short-circuited Ru(0001)/Hf₀.₅Zr₀.₅O₂(111)/Ru(0001) capacitor with a polar Pca2_1 film, 6 cation planes thick, ordered alloy, hcp Ru strained to fit the film, abrupt single-domain model, polarization counted from cubic fluorite, with Ta in place of all the outermost cations and 1/2 O added for each outermost cation at its top interface, polarized toward the top interface, at the interface that the polarization points away from; r²SCAN+rVV10 (remark: not checked against measurements; the film became distorted at an interface); areal density of Hf(film)–Ru(electrode) contacts 15.5 per nm²; shortest contact distance between film Hf and electrode Ru atoms 2.99 Å; mean contact distance between the film's hafnium and the electrode's ruthenium atoms 3.42 Å